Computed values

monoclinic CdHgZn4Se2Te4 (#5) by LDA (remark: doubtful: it includes the strain energy of another functional's geometry) -> mixing enthalpy with respect to Imm2 HgZn2SeTe2 and Imm2 CdZn2SeTe2 0.149 meV atom⁻¹